First-principles data

DFT-PBEsol run on Ta3SeS5, ultrathin sheet (remark: doubtful) finished: near-Fermi-level density of states (DOS, window half-width ≈ 0.4 eV) = 0.610 states/eV per atom
DFT-PBE run on PdAu [R-3m, no. 166], Ag atom occupying an Au lattice site, +0.8% biaxial strain in the (0001) plane (cubic {111}), 25% Ag substitution (remark: doubtful) finished: near-Fermi-level density of states (DOS, window half-width ≈ 0.4 eV) = 0.610 states/eV per atom
DFT (LDA) run on BiVS4 [P-6m2, no. 187], Pb atom occupying a Bi lattice site, site fraction 1/4 finished: near-Fermi-level density of states (DOS, window half-width ≈ 0.4 eV) = 0.685 states/eV per atom
vdW-DF2 run on TiNbC2 [P4/mmm, no. 123], neutral Ti vacancy, 32-atom simulation cell finished: near-Fermi-level density of states (DOS, window half-width ≈ 0.4 eV) = 0.285 states/eV per atom
DFT-PBE run on MgCu2-type cerium dialuminide finished: near-Fermi-level density of states (DOS, window half-width ≈ 0.4 eV) = 1.827 states/eV per atom, spin polarisation near the Fermi level = 45.95 %, largest local spin magnetic moment μ_spin = 0.700 Bohr magnetons [experimental value: ordered moment 0.8 μB (for Ce, approximate amplitude of sinusoidally modulated moment (spin density wave))]
DFT (r2SCAN) run on NbSiC2 [P63mc, no. 186], Ga atom occupying a Si lattice site, Ga doping level: 25% finished: near-Fermi-level density of states (DOS, window half-width ≈ 0.4 eV) = 0.314 states/eV per atom
DFT-PBEsol run on orthorhombic NiGe [Pnma], (010) surface, 3.4 Å film finished: near-Fermi-level density of states (DOS, window half-width ≈ 0.4 eV) = 0.647 states/eV per atom
DFT (r2SCAN) run on cubic Laves phase ScNi2, neutral Sc-on-Ni antisite, 24-atom simulation cell finished: near-Fermi-level density of states (DOS, window half-width ≈ 0.4 eV) = 0.735 states/eV per atom
DFT-PBE run on WMoN2 [P63/mmc, no. 194] finished: near-Fermi-level density of states (DOS, window half-width ≈ 0.4 eV) = 0.421 states/eV per atom
RPBE run on Pb3SiC2, neutral Si-on-Pb antisite (next to 1 Si) in a sheet, 24-atom simulation cell finished: near-Fermi-level density of states (DOS, window half-width ≈ 0.4 eV) = 0.351 states/eV per atom
DFT-PBEsol run on chromium metal (Cr) [Im-3m, no. 229], Ti at a substitutional site, Ti doping level: 6.25% finished: near-Fermi-level density of states (DOS, window half-width ≈ 0.4 eV) = 0.642 states/eV per atom
DFT-PBEsol run on NbPt2Si3 [Pmc21, no. 26], neutral Si vacancy (next to 4 Nb and 2 Pt), 24-atom simulation cell finished: near-Fermi-level density of states (DOS, window half-width ≈ 0.4 eV) = 0.445 states/eV per atom